Simulation summary

Ba$_{24}$Bi$_{15}$O$_{64}$P (space group R3m)
functional: DFT-HSE06
calculated energy band gap: 2.82 eV

Sn$_2$CdBeAs$_4$ (space group I$\bar{4}$2m)
functional: r2SCAN+rVV10
shear elastic modulus: 35 GPa
Young's modulus: 89 GPa

ordered MgGeAs$_{0.5}$P$_{1.5}$ (space group C2)
functional: DFT-HSE06
calculated energy band gap: 2.03 eV

monoclinic FePO$_4$
functional: r2SCAN+U
calculated minimum vertical gap between the valence and conduction bands: 3.04 eV